Calculated properties

compound; space group; case; theory; remark; result
gallium(III) nitride; -; gold interstitial, charge 0, spin 1/2, about C1 symmetry, nucleus: Au with 2 N at 1.99 to 2.04 Å and 5 Ga at 2.29 to 2.69 Å, part of the defect, 2.29 Å from the atom with the most spin; DFT-HSE06; transition-metal guests' couplings missed their lab check; "¹⁹⁷Au isotropic hyperfine coupling constant 10.7 MHz; ¹⁹⁷Au anisotropic hyperfine coupling b (A∥ = a + 2b) 0.80 MHz"
4H-carborundum; -; beryllium-on-silicon substitution adjacent to a boron-on-carbon substitution, lowest-energy configuration for each charge state; DFT-r2SCAN; "the pair may not be bound; not checked against measurements"; "lowest principal value of the elastic dipole tensor for q = -3, EF = E_VBM (positive = expansive) 2.6 eV; middle principal elastic dipole moment at charge -3, Fermi level at VBM (sign convention: positive expands the crystal) 2.9 eV; P_max(q = -3, EF = E_VBM), largest eigenvalue of the elastic dipole tensor (positive = expansion) 14.7 eV"
iridium; Fm-3m, No. 225; (111) cleavage through a layer of substitutional Ru on Ir sites, Ru areal density 3.91 nm⁻², i.e. 1 per 4 in-plane primitive cells, uncharged cell, interlayer spacing 2.22 Å at the cut; DFT-r2SCAN; may be of another magnetic state; "rigid decohesion energy at an opening of 0.25 Å 0.583 J/m^2; rigid decohesion energy at an opening of 0.45 Å 1.421 J/m^2; rigid decohesion energy at an opening of 0.65 Å 2.264 J/m^2; rigid decohesion energy at an opening of 0.9 Å 3.156 J/m^2; rigid decohesion energy at an opening of 1.4 Å 4.309 J/m^2; rigid decohesion energy at an opening of 2.2 Å 5.033 J/m^2"
single Ga-for-B substitution adjacent to adsorbed atomic hydrogen in a monolayer of hexagonal BN in vacuum; -; -; r2SCAN+rVV10; "depends on the cell's size; not checked against measurements"; formation energy when neutral (from solid Ga, H2 gas and α-B) 4.61 eV